Computed values

| Formula | Space group | Case | Theory | Remark | Result |
|---|---|---|---|---|---|
| wurtzite AlN | P63mc | O on N's site next to Si on Al's site, in its lowest form at each charge | HSE06 hybrid DFT | the pair may not be bound; not checked against measurements | change in charged-state formation energy at EF = VBM, q = +2, hydrostatic ΔV/V = -1.5% -57 meV; change in charged-state formation energy at EF = VBM, q = +2, hydrostatic ΔV/V = +1.5% 54 meV; change in defect formation energy at -2% biaxial strain in the (001) plane for charge state +2, with the Fermi level at the VBM -470 meV; change in defect formation energy at +2% biaxial strain in the (001) plane for charge state +2, with the Fermi level at the VBM 458 meV; change in defect formation energy at -1% strain under uniaxial stress along [100] for charge state +2, most favorable orientation, Fermi level at the VBM -92 meV; change in defect formation energy at +1% strain under uniaxial stress along [100] for charge state +2, most favorable orientation, Fermi level at the VBM 87 meV |
| α-Al2O3 | R-3c | Be on Al's site, in its lowest form at each charge | HSE06 hybrid DFT | not checked against measurements | change in charged-state formation energy at EF = VBM, q = -1, hydrostatic ΔV/V = -1.5% -12 meV; change in charged-state formation energy at EF = VBM, q = -1, hydrostatic ΔV/V = +1.5% 1 meV; change in defect formation energy at -2% biaxial strain in the (001) plane for charge state -1, with the Fermi level at the VBM -204 meV; change in defect formation energy at +2% biaxial strain in the (001) plane for charge state -1, with the Fermi level at the VBM -43 meV; change in defect formation energy at -1% strain under uniaxial stress along [100] for charge state -1, most favorable orientation, Fermi level at the VBM -36 meV; change in defect formation energy at +1% strain under uniaxial stress along [100] for charge state -1, most favorable orientation, Fermi level at the VBM -8 meV |
| monoclinic hafnium oxide | - | tungsten replacing hafnium paired with a missing oxygen atom, lowest-energy structure taken separately for each charge | HSE06 hybrid DFT | the supercell may bias an open shell's anisotropy; not checked against measurements | hydrostatic strain-induced shift in formation energy for charge state q = 0 at ΔV/V = -1.5% -80 meV; hydrostatic strain-induced shift in formation energy for charge state q = 0 at ΔV/V = +1.5% 78 meV; E_form(ε_biax = -2%) − E_form(ε_biax = 0), (001) plane, q = 0 -210 meV; E_form(ε_biax = +2%) − E_form(ε_biax = 0), (001) plane, q = 0 85 meV; change in defect formation energy at -1% strain under uniaxial stress along [100], charge state 0 -21 meV; change in defect formation energy at +1% strain under uniaxial stress along [100], charge state 0 18 meV |
| rutile germanium dioxide | P4₂/mnm | nitrogen replacing oxygen paired with a missing oxygen atom, lowest-energy structure taken separately for each charge | HSE06 hybrid DFT | not checked against measurements | change in charged-state formation energy at EF = VBM, q = +1, hydrostatic ΔV/V = -1.5% 81 meV; change in charged-state formation energy at EF = VBM, q = +1, hydrostatic ΔV/V = +1.5% -91 meV; change in defect formation energy at -2% biaxial strain in the (001) plane for charge state +1, with the Fermi level at the VBM 87 meV; change in defect formation energy at +2% biaxial strain in the (001) plane for charge state +1, with the Fermi level at the VBM -178 meV; change in defect formation energy at -1% strain under uniaxial stress along [100] for charge state +1, most favorable orientation, Fermi level at the VBM 8 meV; change in defect formation energy at +1% strain under uniaxial stress along [100] for charge state +1, most favorable orientation, Fermi level at the VBM -28 meV |